Simulation summary

LAK on r2SCAN geometries gives an O atom (of a hydroxyl; neighbours Zn at 2.03 Å (which has 3 O), In at 2.26 Å (5 O), In at 2.27 Å (6 O); H at 0.987 Å; 0.99 Å from the defect) at an O vacancy holding two H (charge +2; as one H on metal and a hydroxyl; the missing O was bonded to 3 In and 1 Zn; nearest metals In at 1.8 Å, Zn at 2.0 Å, In at 2.4 Å, In at 2.6 Å and Ga at 3.5 Å) in InGaZnO<sub>4</sub> with an amorphous structure (remark: such values missed their lab check; a learned potential made the glass; includes a lasting rearrangement of the glass) a quadrupole coupling C_Q of ¹⁷O of -5.40 MHz and a field-gradient asymmetry η of 0.10.